Calculated properties

PBE+D3(BJ) predicts that alpha-bismuth monoiodide (relaxed from C2/m polymorph 2) has a total energy with respect to the C2/m structure (form 1) of 0.020 meV per atom.